Sc7Ge2Te2 (Imm2) / r2SCAN / heat of formation: -0.92 eV/atom
manganese iron zinc carbide (Mn2FeZnC) (P4/mmm) / vdW-DF2 / average volume per atom: 12.0 Å³/atom
UCuGa intermetallic (P-62m) / PBEsol+SOC / total magnetic moment per atom: 0.75 Bohr magnetons per atom
MoGa12 (Im-3) / PBEsol+DMFT / largest long-lived d-shell local moment in the paramagnetic state: 0.087 μ_B / max. instantaneous d moment: 1.748 μ_B / effective mass enhancement: 1.025
mercury hafnium nitride (HgHfN2) (P3m1) / PBEsol / softest optical mode frequency at q = 0 (negative if unstable): -59.45 cm-1
scandium indium carbide (ScIn3C3) (P63/mmc), using the ScGa3C3 cell parameters / HSE12s / calculated minimum vertical band gap: 1.650 eV / reciprocal of the direction-averaged inverse hole effective mass: 0.296 m0
Nb2Co3Al (P4/mmm), +1.5% biaxial strain in the (110) plane / LDA / electronic density of states near the Fermi level (within about 0.2 eV): 0.899 states/eV per atom
UPt2Sn (P63/mmc), +0.8% biaxial strain in the (0001) plane / HSE06 / total magnetic moment per atom: 0.53 Bohr magnetons per atom